PBE0-D3(BJ)//ωB97X-D3(BJ) predicts that gaseous TeS (name: tellurium monosulfide) (remark: the singlet is spin-contaminated, so the true gap is probably about twice this) has an Eel(S = 0) − Eel(S = 1) of 0.22 eV.
scalar-relativistic r2SCAN predicts that an isolated neutral Mn–Co atom pair (lowest-lying state found, taken as positive with the positive pole at Co) has an electric dipole moment μ(r = 2 Å) of -0.69 D.
LAK on r2SCAN geometries gives an O atom (bonded to 2 In and 2 Zn at 1.99 to 2.17 Å) in In-Ga-Zn oxide (amorphous, 2:1:1 metal atomic ratio) (melt-quench model no. 5, without defects) (remark: such values missed their lab check; a learned potential made the glass) a nuclear quadrupole coupling constant C_Q of ¹⁷O of 2.12 MHz.
ωB97M-V//ωB97X-D3(BJ) predicts that the reaction ReO₂F(g) → ReO₂(g) + F(g) (remark: not checked against measurements) has a BDE(0 K) of 6.06 eV.
LC-ωPBE-D3(BJ)/SMD//B3LYP-D4 predicts that the aqueous cleavage of the Ge-N bond of Ge(OH)3-NHGe(OH)3 (a cluster model of the oxidised surface of a nitride of Ge) by HF2⁻ (3 further explicit waters, etchant at 1 mol/L, associative path) (remark: this method missed its lab check; the change with temperature is unreliable) has a base-10 logarithm of the per-bond Eyring rate in s⁻¹ at 80 °C and an etchant concentration of 1 mol L⁻¹ of 6.7.
RPBE//rev-vdW-DF2 gives the dissociation of adsorbed AlO into adsorbed Al and O on W(110) an activation energy from the adsorbed reactant of 0.06 eV.
r2SCAN+rVV10 predicts that GaBr3 adsorbed on bare Cu(111) (coverage 1.14 per nm², intact) (remark: this method missed its lab check; counts from the monomer, though the vapour can be largely dimers; at best metastable, as a reacted form is lower in r2SCAN+rVV10) has an E_slab+ads − E_slab − E_ads,free of -2.30 eV.
hybrid DFT (HSE06) predicts that H replacing O in zirconia (Pca2₁, no. 29) (lattice site of multiplicity 4 and Wyckoff letter a, bonded to 3 Zr and 1 O, bond lengths averaging 2.23 Å) (remark: the carriers may be the host's own; the host's gap may be too narrow; this method missed its lab check) has a transition level (−/+) above Ev of 4.91 eV and a transition level (−/+) below Ec of 0.62 eV.
r2SCAN+rVV10 predicts that a shorted capacitor of polar (Pca21) Hf0.5Zr0.5O2 (001) on Ti-ended TiN(111) and under W(110) (8 cation planes thick, ordered alloy, rock-salt TiN and bcc W strained to fit the film, abrupt single-domain model, polarization counted from cubic fluorite, polarized toward the top interface, at the interface that the polarization points toward) (remark: not checked against measurements) has a number of contacts per unit area between film O and electrode W atoms of 8.8 per nm², a minimum O(film)–W(electrode) interatomic distance d_min of 2.03 Å, a mean separation of film O and electrode W atoms in contact across the interface of 2.10 Å, a number of contacts per unit area between film Zr and electrode W atoms of 15.1 per nm², a minimum Zr(film)–W(electrode) interatomic distance d_min of 2.80 Å and a mean separation of film Zr and electrode W atoms in contact across the interface of 3.25 Å.
DD-r2SCAN predicts that Mn on Ge's site in diamond-cubic Ge (Fd-3m) (in its lowest form at each charge) has an acceptor level (−/0) above Ev of 0.18 eV, a pressure coefficient of ε(0/-1) − EV of 7 meV/GPa and a pressure dependence of the (0/-1) level depth below EC, d(EC − ET)/dP of 42 meV/GPa. When Ge (Fd-3m) is measured, the defect level above the valence band is 0.16 eV (for Mn, deep acceptor).
DFT (r2SCAN) gives O-vacancy defect near the interface of an amorphous ZrO₂ film on amorphous Al₂O₃ (0.6 Å into the amorphous ZrO2 from interface 1, total charge +1, reaction: H in the O vacancy → the vacancy + H on a nearby anion) (remark: one path at one site in one model; not checked against measurements) an activation barrier in the forward direction of 2.52 eV, a reverse barrier of 0.46 eV and an energy of reaction (final minus initial state) of 2.06 eV.
a collision-limit estimate on CCSD(T)//PBE0-D3(BJ) predicts that the gas-phase reaction YCp2(iPr) → YCp2 + iPr (remark: not checked against measurements; the program warned about an electronic state) has an upper limit of log10 k∞ (k∞ in s⁻¹) at 200 °C of -8.9, an upper limit of log10 k∞ (k∞ in s⁻¹) at 300 °C of -3.8 and an upper limit of log10 k∞ (k∞ in s⁻¹) at 400 °C of -0.3.
r2SCAN on r2SCAN+rVV10 geometries predicts that an N atom (in C6H18N3Si; bonded to 2 C and Si) of reacted SiH(NMe2)3 (split into C6H18N3Si (on Co and Si) and H (on Co)) on adsorbate-free CoSi₂(111) cut to expose an intact Si-Co-Si sandwich layer (surface coverage 0.91 nm⁻²) (remark: other products may be lower) has a ground-state partial charge on N from Bader analysis of -1.55 e.
r2SCAN+rVV10 gives one NH3 molecule on free-standing graphene with a six-atom hole (one ring) (remark: r2SCAN+rVV10 missed its lab check on the few such cases measured; the molecule can also react with the sheet) a physisorption binding energy Eb (negative for a bound state) of -0.215 eV.
r2SCAN+rVV10 predicts that the reaction N-H* + GeCl4 → N-GeCl3* + HCl on amorphous Si₂N₂O slab bearing NH₂ (1.7 nm⁻²), OH (3.4 nm⁻²) and NH (3.4 nm⁻²) (1.18 nm² supercell) (remark: this method missed its lab check on barriers; includes a surface proton's move; its edge-sharing tetrahedra may be unusually reactive; one patch of a glass that a learned potential made; the slab has a lower form) has a barrier height measured from the adsorbed state of 0.71 eV.
harmonic transition-state theory on r2SCAN+rVV10//rev-vdW-DF2 gives the dissociation step *RuO(CH₂CHCHCH₂) → *RuO + *CH₂CHCHCH₂ on the (101̄5) facet of Ru (remark: the same calculation in rev-vdW-DF2 missed its lab check on barriers; a bond is so stretched that an adsorbate may be little more than its pieces; the path may not begin at the reactant's pose; no saddle, as the path falls straight to the products) a log10 of the forward rate constant in s⁻¹ at 200 °C of 9.8, a log10 of the forward rate constant in s⁻¹ at 300 °C of 10.2 and a log10 of the forward rate constant in s⁻¹ at 400 °C of 10.5.